alpha-MoSi2, +0.8% uniaxial strain along [110] by PET-OMAD-S (machine-learned potential) => strain energy 0.990 meV/atom, axial stress under uniaxial loading (tensile positive) 3.004 GPa
V2CN in P4/mmm by LDA => near-Fermi-level density of states (DOS, window half-width ≈ 0.2 eV) 0.615 states/eV per atom, average band velocity magnitude at EF 4.773 10⁵ m/s
IrCuAl2 in P4mm by GGA-PBEsol => mean atomic volume 13.7 Å3/atom
tetragonal Pt2Si, +2.4% biaxial strain in the (110) plane by GGA-PBEsol (remark: without LO-TO splitting) => highest phonon wavenumber at q = 0 (without LO–TO splitting) 316 cm-1
Sc2InAlN4 in P2/m, No. 10, +3.6% shear strain between [100] and [010] by SevenNet-l3i5 (machine-learned potential) => strain energy 4.261 meV/atom, shearing stress 3.378 GPa
WSiC2 in P3m1, No. 156 by PBEsol+SOC => near-Fermi-level density of states (DOS, window half-width ≈ 0.2 eV) 0.257 states/eV per atom, average band velocity magnitude at EF 4.619 10⁵ m/s
GaCrP in P-62m, +0.8% uniaxial strain along [1-100] by MACE-MPA-0 (machine-learned potential) => strain energy 0.119 meV/atom, axial stress under uniaxial loading (tensile positive) 0.341 GPa
Ag9InSnSb in P4mm, No. 99, +1.6% uniaxial strain along [110] by GGA-PBE => mean atomic volume 19.5 Å3/atom